Computed values

Compound & Symmetry & Case & Functional & Remark & Result \\
\hline
(010)-oriented monoclinic TaNbO5 surface & #8 & t_film = 5.8 Å & GGA-PBE & - & E_vac − E_VBM 6.15 eV \\
(001)-oriented monoclinic zinc metaphosphate surface & #15 & t_film = 7.1 Å & RPBE & - & surface energy per unit area 0.99 J m-2 \\
GeSi5 & P2/m & Al substituting for Ge, 1 in 4 & GGA-PBEsol & - & substitution energy 0.85 eV \\
NbCu & P63/mmc & (10-10) surface, 6.9 Å film & GGA-PBEsol & - & electronic density of states near the Fermi level (within about 0.2 eV) 0.561 states/eV per atom \\
ScSb3Se2Te4 & Pm & sheet, 1 layer & r²SCAN+rVV10 & doubtful: it includes the strain energy of another functional's geometry & E_f -0.50 eV atom⁻¹ \\
hexagonal TaMoS2Se2 & #187 & substitutional As on the Se site, 1/8 substitution & rev-vdW-DF2 & - & substitution energy 1.55 eV \\
orthorhombic OsB2 & Pmmn & (100) surface, 7.2 Å film & MS2 & - & vacuum work function 5.12 eV \\
Fe7Co & Im-3m & Mn substituting for Co, 1 in 4 & GGA-PBEsol & - & electronic density of states near the Fermi level (within about 0.4 eV) 0.919 states/eV per atom; near-EF spin polarization 25.02 %; total spin moment ms of the cell 68.08 Bohr magnetons; largest local magnetic moment (spin contribution) 2.308 Bohr magnetons \\